We ran r²SCAN on interstitial Au in gallium arsenide (GaAs) (net charge +1 e) and found that its mean Bader charge on 2 Ga atoms at 2.5 Å from the defect centre is 0.67 e, its mean Bader charge on 3 As atoms at 2.5 Å from the defect centre is -0.58 e, its Bader partial charge q on one gallium atom lying 2.6 Å from the defect center is 0.66 e, its Bader partial charge q on one arsenic atom lying 3.6 Å from the defect center is -0.66 e, its Bader partial charge q on one gallium atom lying 3.6 Å from the defect center is 0.67 e and its mean Bader charge on 3 As atoms at 3.7 Å from the defect centre is -0.65 e.